Calculations on TiNb2Co4Ge4 in Imm2 with DFT (PBEsol) yield a density of states within about 0.4 eV of the Fermi level of 0.697 states/eV per atom and an energy of mixing from Ti3Co4Ge4 and Nb3Co4Ge4 in the Immm structure of -6.791 meV/atom.

Calculations on a neutral O interstitial in Zr₄O in R3̄, rhombohedral (30-atom supercell, Zr-rich conditions) with hybrid DFT (HSE06) (remark: doubtful: it includes the strain energy of another functional's geometry) yield a formation energy of 0.40 eV.

Calculations on the (010) facet of SrPtCuAl₅ in Imm2, orthorhombic (10.9 Å thick film) with hybrid DFT (HSE06) yield a density of states within about 0.2 eV of the Fermi level of 0.308 states/eV per atom.

With DFT (r2SCAN), we obtain for Sr₄FePtO₈ in Cmmm, orthorhombic a formation energy of -2.34 eV/atom.